Computed values

crystal, space group, case, method, substitution energy [eV]
TaWS4, Pmmn, "Nb substituting for Ta, 1 in 4", r²SCAN+D3(BJ), 0.0